1. Ti$_{2}$NbRu$_{3}$ (No. 38): r2SCAN meta-GGA (remark: doubtful: it includes the strain energy of another functional's geometry) energy of formation -0.25 eV per atom
2. Y$_{5}$NiS$_{4}$ (No. 87): vdW-DF3-opt2 density of states within about 0.2 eV of the Fermi level 0.628 states/eV per atom